DFT results

Q: What does RPBE ΔSCF on r2SCAN+rVV10 geometries give for a surface Ru atom (bonded to 6 Al and 4 Ru, and to C and O of the adsorbate; 0.1 Å above the adsorbate-free surface's top heavy atom; one of 3 alike) beside intact adsorbed Mo(CO)6 on clean RuAl(110) surface (coverage 1.00 per nm²) (remark: its lab check passed, but had no case like this; its calibration, in a metal, may not carry over; at best metastable, as a reacted form is lower)?
A: The core-level Ru 3d5/2 binding energy (from the Fermi level, calibrated to one measured line) is 278.97 eV.

Task: estimate the RPBE ΔSCF on r2SCAN+rVV10 geometries result for a surface Ru atom (bonded to 2 H and 9 Ru, and to Cl of the adsorbate; level with the adsorbate-free surface's top heavy atom; one of 3 alike) beside reacted Cl2 (split into 2 × Cl (on Ru)) on Ru(0001), with a full layer of H in fcc hollows (coverage 0.99 per nm²) (remark: other products may be lower).
Answer: core-level Ru 3d5/2 binding energy (from the Fermi level, calibrated to one measured line) 279.88 eV and core-level Ru 3d5/2 binding-energy shift (relative to the substrate's own line) -0.11 eV